Simulation summary

| Formula | Case | Functional | Remark | Result |
|---|---|---|---|---|
| Hf-for-Si substitution at one site 4.5 Å below the Si-terminated hexagonal MoSi₂(101̄1) surface | - | rev-vdW-DF2 | this method missed its lab check on pure metals | substitution energy (Hf taken from solid Hf, Si returned to solid Si) 1.33 eV |
| Ru substituting for one Al atom at a depth of 2.9 Å in Al-terminated NiAl(100) | - | rev-vdW-DF2 | this method missed its lab check on pure metals; the clean slab may be magnetic | substitution energy (Ru taken from solid Ru, Al returned to solid Al) 1.38 eV |
| Ir_Mo in Mo₃Si(110) (Si-terminated, site depth 2.4 Å) | - | r2SCAN+rVV10 on rescaled rev-vdW-DF2 geometries | the same calculation in rev-vdW-DF2 missed its lab check on pure metals | substitution energy (Ir taken from solid Ir, Mo returned to solid Mo) 0.42 eV; segregation energy (from the like site 4.1 Å deep, negative if this site is favored) -0.32 eV |
| single Ti dopant replacing a host atom 5.2 Å under the Mo(111) surface | - | r2SCAN+rVV10 on rescaled rev-vdW-DF2 geometries | the same calculation in rev-vdW-DF2 missed its lab check on pure metals | substitution energy (Ti taken from solid Ti, Mo returned to solid Mo) -0.56 eV |
| one Hf_Si substitutional defect at 5.4 Å depth under the C49-TiSi₂(021) surface with Si termination | axis setting a < c < b | BEEF-vdW on rescaled rev-vdW-DF2 geometries | the same calculation in rev-vdW-DF2 missed its lab check on pure metals; the real surface would probably be partly covered by its own adatoms | substitution energy (Hf taken from solid Hf, Si returned to solid Si) 1.34 eV |
| Sc in place of one Rh atom 2.2 Å below the stepped Rh(211) surface | - | r2SCAN+rVV10 on rescaled rev-vdW-DF2 geometries | the same calculation in rev-vdW-DF2 missed its lab check on pure metals; the slab may have a lower magnetic state | substitution energy (Sc taken from solid Sc, Rh returned to solid Rh) -2.54 eV; segregation energy (from the like site 4.5 Å deep, negative if this site is favored) -0.59 eV |
| Zn substituted for one Ti atom 0.2 Å below the TiN(100) surface | - | RPBE on rescaled rev-vdW-DF2 geometries | the same calculation in rev-vdW-DF2 missed its lab check on pure metals; run without spin, though it may be magnetic | substitution energy (Zn taken from solid Zn, Ti returned to solid Ti) 3.42 eV; segregation energy (from the like site 4.2 Å deep, negative if this site is favored) -0.52 eV |
| Bi on Ta's site in amorphous Ir45Ta55 | mean over sites | PBEsol on r2SCAN geometries | not checked against measurements; a learned potential made the glass; only 2 sites gave a value | substitution energy (against bulk Bi and bulk Ta) 2.41 eV |
| Mg in place of one Co atom 3.8 Å below the Co/Si-terminated CoSi2(110) surface | - | BEEF-vdW on rescaled rev-vdW-DF2 geometries | the same calculation in rev-vdW-DF2 missed its lab check on pure metals | substitution energy (Mg taken from solid Mg, Co returned to ferromagnetic solid Co) 3.12 eV |
| Mo substituting for one Ti atom at a depth of 3.8 Å in Si/Ti-terminated Ti₅Si₃(0001) | - | rev-vdW-DF2 | this method missed its lab check on pure metals | substitution energy (Mo taken from solid Mo, Ti returned to solid Ti) 0.24 eV |
| single H dopant replacing a host atom 3.8 Å under the Ir(100) surface | H off-centre in the vacancy, vacancy formation energy included | RPBE on rescaled rev-vdW-DF2 geometries | the same calculation in rev-vdW-DF2 missed its lab check on pure metals; the real surface reconstructs, unlike this one | substitution energy (H taken from gaseous ½ H2, Ir returned to solid Ir) 1.97 eV |
| Pt substituting for one Ni atom at a depth of 0.1 Å in Ni/Si-terminated NiSi(010) | c > a > b cell setting | RPBE on rescaled rev-vdW-DF2 geometries | the same calculation in rev-vdW-DF2 missed its lab check on pure metals | substitution energy (Pt taken from solid Pt, Ni returned to ferromagnetic solid Ni) -0.58 eV; segregation energy (from the like site 5.0 Å deep, negative if this site is favored) -0.32 eV |
| single Rh dopant replacing a host atom 4.6 Å under the Ta(110) surface | - | r2SCAN+rVV10 on rescaled rev-vdW-DF2 geometries | the same calculation in rev-vdW-DF2 missed its lab check on pure metals | substitution energy (Rh taken from solid Rh, Ta returned to solid Ta) -1.43 eV |
| substitutional B at a lattice site 2.0 Å below the ferromagnetic Ni(111) surface | - | r2SCAN+rVV10 on rescaled rev-vdW-DF2 geometries | the same calculation in rev-vdW-DF2 missed its lab check on pure metals | substitution energy (B taken from gaseous BH3 minus 3/2 H2, Ni returned to ferromagnetic solid Ni) -0.27 eV; segregation energy (from the like site 4.0 Å deep, negative if this site is favored) -0.03 eV |
| Pt substituted at the Pd position in non-crystalline Pd₈₀Si₂₀ | averaged over the different sites | r2SCAN meta-GGA | not checked against measurements; a learned potential made the glass | substitution energy (against bulk Pt and bulk Pd) -0.01 eV |
| Nb substituting for one Rh atom at a depth of 4.3 Å in Al/Rh-terminated RhAl(110) | - | rev-vdW-DF2 | this method missed its lab check on pure metals | substitution energy (Nb taken from solid Nb, Rh returned to solid Rh) 3.23 eV |
| substitutional Pd at a lattice site 2.3 Å below the stepped Ru(101̄5) surface | - | r2SCAN+rVV10 on rescaled rev-vdW-DF2 geometries | the same calculation in rev-vdW-DF2 missed its lab check on pure metals | substitution energy (Pd taken from solid Pd, Ru returned to solid Ru) 0.74 eV; segregation energy (from the like site 3.9 Å deep, negative if this site is favored) 0.22 eV |
| Ag_Ta in ε-TaN(101̄1) (N termination, site depth 0.6 Å) | off-site relaxation of Ag | r2SCAN+rVV10 on rescaled rev-vdW-DF2 geometries | the same calculation in rev-vdW-DF2 missed its lab check on pure metals; metastable, as the impurity lies lower away from the site | substitution energy (Ag taken from solid Ag, Ta returned to solid Ta) 2.41 eV |
| Ta substituting for one Si atom at a depth of 5.3 Å in Si-terminated ZrSi₂(021) | axes c < a < b, Ta relaxes off the site | RPBE on rescaled rev-vdW-DF2 geometries | the same calculation in rev-vdW-DF2 missed its lab check on pure metals | substitution energy (Ta taken from solid Ta, Si returned to solid Si) 2.66 eV |
| H in place of one Nb atom 4.6 Å below the Nb(110) surface | H sits at the side of the vacancy, whose formation is included | RPBE on rescaled rev-vdW-DF2 geometries | the same calculation in rev-vdW-DF2 missed its lab check on pure metals | substitution energy (H taken from gaseous ½ H2, Nb returned to solid Nb) 2.04 eV |
| Zr substituting for one Co atom at a depth of 0.2 Å in Al/Co-terminated CoAl(110) | - | RPBE on rescaled rev-vdW-DF2 geometries | the same calculation in rev-vdW-DF2 missed its lab check on pure metals | substitution energy (Zr taken from solid Zr, Co returned to ferromagnetic solid Co) 0.46 eV; segregation energy (from the like site 4.1 Å deep, negative if this site is favored) -2.11 eV |
| Ge_Si in ScSi(010) (Sc-terminated, site depth 2.1 Å) | lattice parameters c < a < b | BEEF-vdW on rescaled rev-vdW-DF2 geometries | the same calculation in rev-vdW-DF2 missed its lab check on pure metals; run without spin, though it may be magnetic | substitution energy (Ge taken from solid Ge, Si returned to solid Si) 0.11 eV |
| P substituted at the Ta position in non-crystalline Ta₄N | averaged over the different sites | RPBE on r2SCAN geometries | not checked against measurements; a learned potential made the glass | substitution energy (against bulk P and bulk Ta) -0.86 eV |